Computed values

Within r2SCAN, 193Ir Mössbauer spectroscopy of FeCoIr6 (P4/mmm, No. 123) is found to have a mean IS (vs. metallic Ir) of 0.40 mm/s.
193Ir Mössbauer spectroscopy of La3Ir4P4 (Immm, No. 71) was studied in r2SCAN, where its mean IS (vs. metallic Ir) equals -0.19 mm/s.
Within r2SCAN, 193Ir Mössbauer spectroscopy of Nb3Ir4Zn (P4/mmm, No. 123) is found to have a mean IS (vs. metallic Ir) of 0.75 mm/s.
193Ir Mössbauer spectroscopy of GeIrSe (P21, No. 4) was studied in r2SCAN, where its mean IS (vs. metallic Ir) equals -0.32 mm/s.
193Ir Mössbauer spectroscopy of Zr2Ir2BiSb (Pm, No. 6) was studied in r2SCAN, where its mean IS (vs. metallic Ir) equals 0.30 mm/s.
Within r2SCAN, 193Ir Mössbauer spectroscopy of Y4ScIr5 (P4/mmm, No. 123) is found to have a mean IS (vs. metallic Ir) of 1.29 mm/s.
193Ir Mössbauer spectroscopy of VMn3Ir4 (Pmmm, No. 47) was studied in r2SCAN, where its mean IS (vs. metallic Ir) equals 0.83 mm/s.
193Ir Mössbauer spectroscopy of NbIr3Al2 (P4/mmm, No. 123) was studied in r2SCAN, where its mean IS (vs. metallic Ir) equals 0.19 mm/s.
Within r2SCAN, the 193Ir Mössbauer spectrum of Nd5Ir3 (P4/ncc) is found to have a mean IS (vs. metallic Ir) of 2.35 mm/s.
Within r2SCAN, 193Ir Mössbauer spectroscopy of La2TiIr3Si4 (P-4m2, No. 115) is found to have a mean IS (vs. metallic Ir) of 0.90 mm/s.
193Ir Mössbauer spectroscopy of Ti2NbIr5 (Pbam, No. 55) was studied in r2SCAN, where its mean IS (vs. metallic Ir) equals 0.84 mm/s.
The 193Ir Mössbauer spectrum of Ti7Rh4Ir2B8 (Pm) was studied in r2SCAN, where its mean IS (vs. metallic Ir) equals 0.74 mm/s.